DFT results

Task: estimate the GFN1-xTB (tight binding) result for MoSeS (space group C2/m, monoclinic) (remark: doubtful: it relaxed to a cell whose proportions differ from the given one's by over 8%).
Answer: cell volume per atom 19.0 Å^3/atom